Computed values

| formula | symmetry | theory | tuned short-range exact-exchange mixing parameter [%] | Wannier spread Ω of the orbital used for tuning [Å²] |
|---|---|---|---|---|
| BiScSnO<sub>6</sub> (bismuth scandium tin oxide) | P321 | an optimally tuned hybrid (PBE-based) | 22.1 | 0.93 |
| Lu<sub>2</sub>MgHfN<sub>4</sub> (lutetium magnesium hafnium nitride) | I4/mmm | an optimally tuned hybrid (PBE-based) | 17.6 | 1.92 |
| RuOs3P8 | P2/m | an optimally tuned hybrid (PBE-based) | 8.8 | 2.54 |
| Ag<sub>3</sub>TaTe<sub>3</sub>Se | R3m | an optimally tuned hybrid (PBE-based) | 26.6 | 3.40 |
| Cd<sub>11</sub>Si<sub>4</sub>O<sub>18</sub>F<sub>2</sub> | P4mm | an optimally tuned hybrid (PBE-based) | 31.3 | 0.83 |
| Ba<sub>4</sub>Pt<sub>2</sub>HfTiO<sub>12</sub> | R-3m | an optimally tuned hybrid (PBE-based) | 20.6 | 1.48 |
| copper thiophosphate (Cu<sub>3</sub>PS<sub>4</sub>) | Pmn2<sub>1</sub> | an optimally tuned hybrid (PBE-based) | 24.4 | 3.27 |
| Ca<sub>2</sub>CuAlO<sub>3</sub>S | P4/nmm | an optimally tuned hybrid (PBE-based) | 25.8 | 2.08 |
| barium orthotitanate (Ba<sub>2</sub>TiO<sub>4</sub>) | I4/mmm | an optimally tuned hybrid (PBE-based) | 20.8 | 1.71 |
| chalcopyrite lithium selenogallate | - | an optimally tuned hybrid (PBE-based) | 35.5 | 2.25 |
| Ca<sub>2</sub>Mg<sub>2</sub>Zn<sub>4</sub>As<sub>2</sub>Te<sub>3</sub>Se<sub>2</sub> | R3m | an optimally tuned hybrid (PBE-based) | 40.4 | 3.11 |
| RbCaVO<sub>4</sub> (rubidium calcium vanadium oxide) | P2<sub>1</sub>/m | an optimally tuned hybrid (PBE-based) | 23.0 | 1.17 |
| Al<sub>32</sub>AsP<sub>31</sub> | P-43m | an optimally tuned hybrid (PBE-based) | 29.9 | 2.66 |
| InSiAsO<sub>6</sub> | P312 | an optimally tuned hybrid (PBE-based) | 28.1 | 0.81 |
| Ca3Al2As2Se2 | R-3m | an optimally tuned hybrid (PBE-based) | 27.8 | 3.31 |
| ZnMo<sub>2</sub>O<sub>7</sub> (zinc molybdenum oxide) | P2<sub>1</sub>/c | an optimally tuned hybrid (PBE-based) | 22.5 | 1.03 |